According to PBEsol + Boltzmann transport with a constant mean free path, NaPd3O4 [Pm-3n] (r2SCAN structure) (remark: not checked against measurements) has a transverse orbital magnetoresistance Δρ/ρ (averaged over three axes, with field times mean free path at 100 T nm) of 1.4 %, a transverse orbital magnetoresistance Δρ/ρ (averaged over three axes, with field times mean free path at 1000 T nm) of 37 %, a longitudinal orbital magnetoresistance Δρ/ρ (averaged over three axes, with field times mean free path at 100 T nm) of 0.49 % and a longitudinal orbital magnetoresistance Δρ/ρ (averaged over three axes, with field times mean free path at 1000 T nm) of 5.4 %.